formula; space group; theory; small-sphere absorption in water over the 400–700 nm range [μm²/μm³]; small-sphere absorption in water over the 700–1350 nm range [μm²/μm³]
SnInSbSe; R3m; r2SCAN+rVV10; 8.1; 1.6
Al3RuY3; C2/m; r2SCAN; 20; 5.9